Calculated properties

Q: What does HSE06 hybrid DFT give for an interstitial O2 molecule in amorphous InGaZnO4 of low density (4.75 g/cm³) (at a site beside a void where it rests at charge 0 as a triplet O2 molecule, with O bonded to no metal, and O bonded to no metal) (remark: a learned potential made the glass; not checked against measurements, and a related check on crystals missed; one site in one model)?
A: The transition level (0/2-) below Ec is 0.53 eV, the acceptor level (0/-) below Ec is 0.88 eV and the double acceptor level (-/2-) below Ec is 0.17 eV.